Simulation summary

Ag8Hg3MnGe4O16 (space group Imm2); HSEsol; mass density: 7.37 g/cm3; formation energy ΔEcp relative to the most competing phases: 91 meV per atom
AgInS2 (space group Pna21); r²SCAN, harmonic; lowest optical phonon frequency ω_opt(Γ) in r2SCAN (< 0 if imaginary): 32 cm⁻¹; highest zone-centre mode frequency from r²SCAN, neglecting LO–TO splitting: 329 cm⁻¹; r2SCAN frequency of the softest cell-doubling mode (imaginary shown as negative): 29 cm⁻¹; largest imaginary phonon frequency (r2SCAN, given as negative, 0 if none): 0 cm⁻¹; highest phonon frequency calculated with r2SCAN: 344 cm⁻¹; first moment of the normalized r2SCAN phonon density of states: 171 cm⁻¹